Calculated properties

| compound | symmetry | system | theory | remark | result |
|---|---|---|---|---|---|
| monoclinic Lu2O3 | #12 | sulfur-on-oxygen substitution (site 2 of 5), 1 in every 18 substituted | SevenNet-l3i5 (machine-learned potential) | - | substitutional energy 4.1 eV |
| Hf2Sn | #140 | - | PBEsol | - | mean density of states in a window of roughly ±0.4 eV centred on EF 0.455 states/eV per atom |
| Cu2LaNi | #160 | (11-20) surface plane, 6.2 Å thick film | vdW-DF3-opt1 | - | mean density of states in a window of roughly ±0.2 eV centred on EF 0.550 states/eV per atom |
| AlF6MnTl | #149 | neutral hydrogen interstitial, calculated in a cell of 27 atoms | r2SCAN | - | max. displacement of host atoms 0.480 Å |
| La2N2Ni | #69 | - | PBEsol+DMFT | - | calculated electronic band gap 0.0 eV |
| BaNPt | #131 | neutral platinum-site vacancy, calculated in a cell of 24 atoms | r2SCAN | - | mean density of states in a window of roughly ±0.4 eV centred on EF 0.438 states/eV per atom |
| CHf2Se | #160 | (11-20) surface plane, 5.1 Å thick film | HSE06 | - | calculated electronic band gap 0.2 eV |
| In | #176 | (0001) surface plane, 9.8 Å thick film | PBEsol | - | average nearest-neighbor distance 3.142 Å; slab thickness between the outermost nuclei 7.499 Å; shortest interatomic distance 3.088 Å |
| CuMg3Pd | #63 | (100) surface plane, 4.5 Å thick film | r2SCAN | - | average nearest-neighbor distance 2.604 Å; slab thickness between the outermost nuclei 2.868 Å; shortest interatomic distance 2.583 Å |
| CsFeI4 | #14 | sulfur-on-iodine substitution (site 4 of 4), 1 in every 16 substituted | HSE06 | not the ground state | calculated largest spacing between adjacent energy levels near the Fermi level 1.811 eV; calculated E_gap (HOMO-LUMO) 1.811 eV; net magnetic moment of the simulation cell (spin only) 19 μ_B; maximum atom-resolved spin moment 3.847 μ_B |
| MgNaO2Rb | #15 | - | r²SCAN+D3(BJ) | - | ΔHf -2.0 eV per atom |
| CN3Nb3W | #156 | (11-20) surface plane, 7.3 Å thick film | vdW-DF | doubtful: it includes the strain energy of another functional's geometry | surface energy per unit area 3.0 J m-2 |